{"formula": "La4Ga2O", "sg": "I4/mmm", "xc": "SevenNet-0 (machine-learned potential)", "shear modulus (Hill average) [GPa]": 12.21, "Young's modulus (Hill average) [GPa]": 34.37, "elastic constant C11 [GPa]": 117.0, "elastic constant C12 [GPa]": 59.06, "elastic constant C13 [GPa]": 37.56, "elastic constant C33 [GPa]": 77.60}